DFT results

When SnTiSr2O6 (Fm-3m, #225) is calculated with PBE, the V/N is 13.0 Å3/atom.